{"compound": "Ca4H8N2", "space_group": "Cm", "method": "DD-r²SCANH", "excess of the least direct gap over the band gap by DD-r2SCANH [eV]": 1.43}